Simulation summary

Calculations on the (110) rock-salt strontium oxide surface in Fm-3m (terminated by a half-occupied layer of SrO over SrO, from the bulk band edges) with r2SCAN yield an electron affinity of 0.20 eV. In experiments on SrO (Fm-3m), the electron affinity is 1 eV. With r2SCAN, we obtain for the (11-20) silver nitrate surface in R3c (terminated by O over O and O, from the bulk band edges) an electron affinity of 4.69 eV. Calculations on the (110) Mg2B24C surface in P-4n2 (terminated by B over Mg, from the bulk band edges) with r2SCAN yield an electron affinity of 1.75 eV. With r2SCAN, we obtain for the (110) Au2BaO4 surface in I41/a (terminated by a half-occupied layer of Au over O, from the bulk band edges) an electron affinity of 3.59 eV. With r2SCAN+rVV10, we obtain for the (010) orthorhombic perovskite cesium calcium iodide surface (terminated by a half-occupied layer of CsI over I, from the bulk band edges) an electron affinity of 1.54 eV. Calculations on the (001) AlSiP3 surface in Pnma (terminated by 2 P over P, from the bulk band edges) with r2SCAN yield an electron affinity of 4.64 eV. Calculations on the (10-11) Sr7ZrB6O18 surface in R-3 (terminated by BO over O, from the bulk band edges) with r2SCAN yield an electron affinity of 1.82 eV. With r2SCAN, we obtain for the (10-14) surface of KTlO2 in R-3m (ending in O over KTl, from the bulk band edges) an electron affinity of 3.44 eV. With HSE06, we obtain for the (100) BaCuO4 surface in P-1 (terminated by O over O and O, from the bulk band edges) an electron affinity of 3.53 eV. Calculations on the (001) surface of NaFeF3 in Cmcm (ending in F over Fe, from the bulk band edges) with r2SCAN+U yield an electron affinity of 2.38 eV. With r2SCAN, we obtain for the (110) zinc orthovanadate surface in Cmce (terminated by O over a half-occupied layer of O and ZnVO, from the bulk band edges) an electron affinity of 4.95 eV. Calculations on the (10-1) CoB2S4O16 surface in P21/c (terminated by O (out of 3 O) over O, S, a half-occupied layer of O, O, S, BO, 2 O (out of 3 O) and Co, from the bulk band edges) with HSE06 yield an electron affinity of 5.16 eV. Calculations on the (110) PdSi3P4 surface in I-42m (terminated by Si2P2 over PdSiP2, from the bulk band edges) with HSE06 yield an electron affinity of 4.32 eV. With HSE06, we obtain for the (110) surface of VSbO5 in C2/c (ending in O (out of VO) over V (out of VO) and O, from the bulk band edges) an electron affinity of 7.23 eV. With r2SCAN+rVV10, we obtain for the (001) SnHgAg2S4 surface in I-42m (terminated by a half-occupied layer of Ag over 2 S, from the bulk band edges) an electron affinity of 5.07 eV. With r2SCAN, we obtain for the (010) Bi2Te2O7 surface in C2/m (terminated by Bi over 2 O, from the bulk band edges) an electron affinity of 2.32 eV. With r2SCAN, we obtain for the (100) half-Heusler RhTiSb surface (terminated by TiSb over Rh, from the bulk band edges) an electron affinity of 3.37 eV. Calculations on the (10-10) surface of ZnS in P3m1 (ending in ZnS (out of Zn3S3) over Zn2S2, from the bulk band edges) with r2SCAN yield an electron affinity of 3.63 eV. Experiment gives ZnS (zincblende, F-43m) an electron affinity of 3.9 eV. Calculations on the (221) cubic cesium germanium bromide surface (terminated by a half-occupied layer of GeBr2 over CsBr, from the bulk band edges) with HSE06 yield an electron affinity of 3.48 eV. Calculations on the (001) AuLaBaTe3 surface in Cmcm (terminated by a half-occupied layer of BaAuTe over Te, from the bulk band edges) with r2SCAN+rVV10 yield an electron affinity of 3.61 eV. With r2SCAN, we obtain for the (011) indium oxide surface in Pbca (terminated by a half-occupied layer of O over In (out of In2O), InO (out of In2O), a half-occupied layer of O and In, from the bulk band edges) an electron affinity of 4.96 eV. In experiments on In2O3 (Ia-3), the electron affinity is 4.5 eV. With r2SCAN+U, we obtain for the (001) VZrO4 surface in C2/m (terminated by O over O and ZrV, from the bulk band edges) an electron affinity of 4.94 eV. Calculations on the (11-1) InAgTeSe surface in Cc (terminated by Ag over Se and Ag, from the bulk band edges) with HSE06 yield an electron affinity of 4.64 eV. With HSE06, we obtain for the (100) SrKPS4 surface in Pnma (terminated by K over S, from the bulk band edges) an electron affinity of 1.32 eV. With r2SCAN, we obtain for the (110) stannite InZn2CuS4 surface in I-42m (terminated by CuInS2 over S, from the bulk band edges) an electron affinity of 4.16 eV. With HSE06, we obtain for the (010) MnMgGe2O6 surface in C2/c (terminated by MgO2 over MnGe2O2, from the bulk band edges) an electron affinity of 3.54 eV. With r2SCAN, we obtain for the (110) surface of Pb4ZrTi3O12 in I4mm (ending in half a plane of O over Pb, from the bulk band edges) an electron affinity of 3.04 eV. With HSE06, we obtain for the (010) Ti2Mg2BaO7 surface in Imm2 (terminated by TiO2 over BaO, from the bulk band edges) an electron affinity of 3.24 eV. Calculations on the (10-1) Na2Ba2B10O19H2 surface in C2 (terminated by OH (out of BOH) over O, BaBO2, B, B (out of BOH) and BO2, from the bulk band edges) with HSE06 yield an electron affinity of 0.70 eV. With r2SCAN, we obtain for the (100) Gd2Ba2O5 surface in P4mm (terminated by Gd2O3 over Ba2O2, from the bulk band edges) an electron affinity of 1.31 eV. Calculations on the (101) surface of zircon-type YAsO4 in I41/amd (ending in Y over 2 O, from the bulk band edges) with r2SCAN yield an electron affinity of 1.18 eV. With HSE06, we obtain for the (10-1) GaSi3C3N surface in Pm (terminated by Ga over C, from the bulk band edges) an electron affinity of 2.89 eV.